Computed values

r2SCAN+rVV10 gives the reaction RuCp2 → C10H9Ru* + H* (by C-H scission; RuCp2 = bis(cyclopentadienyl)ruthenium) at a full inhibitor layer of 3-hexyne (bound by hexyne → C6H9* + ½ H2; 2.7 per nm²) on Cu (111), bare (supercell area of 1.48 nm²) (remark: an unconfirmed saddle; the inhibitors move aside, over an unknown barrier) a Bader net atomic charge of the reacting Cu at the saddle point of 0.15 e, a Bader net atomic charge of the reacting C at the saddle point of -0.28 e and a Bader net atomic charge of the reacting H at the saddle point of -0.02 e.